Calculated properties

According to DFT-PBE, rubidium fluoride (RbF) (Pm-3m, #221) has a density of 4.20 g/cm³, an E_hull (compound itself excluded from the hull) of 99 meV atom⁻¹ and a cohesive energy of 3.52 eV per atom. Experimentally, RbF (Fm-3m) has a cohesive energy of 3.68 eV per atom. Experimentally, RbF (NaCl structure, Fm-3m) has a density of 3.8665 g/cm³.